## orthorhombic Li2AgAuO2 (Fmmm, no. 69)
PBEsol results
conduction-band effective mass: 0.74 m_e